| Compound | Space group | System | Method | Work function φ [eV] |
|---|---|---|---|---|
| MgHfAs2 | R-3m | (11-20) surface, d_slab = 9.5 Å | LDA | 4.68 |